First-principles data

DFT-PBE predicts that Pb5HgSTe5 (Cm, #8) has a volume of 40.9 Å³ per atom. PET-OMat-S (machine-learned potential) gives Heusler Co2FeGa a longitudinal speed of sound in a polycrystal of 5.956 km/s, a transverse speed of sound in a polycrystal of 3.146 km/s and an elastic Debye temperature of 461.2 K. DFT-r2SCAN predicts that SrTiO3 (P4mm) (-0.8% biaxial strain in the (001) plane) has a calculated smallest direct gap of 2.829 eV. Experimentally, unstrained SrTiO3 (Pm-3m) has a smallest direct gap of 3.74 eV (photoelectrolysis quantum efficiency). DFT-PBEsol gives cubic perovskite BiAlO3 (pressurized to 4 GPa) a lowest optical phonon at the zone centre (negative if imaginary) of -156.4 cm⁻¹, a mean electronic relative permittivity of 8.081, a long-wavelength refractive index (mean over directions) of 2.843 and a birefringence (extraordinary less ordinary index) of 0.000.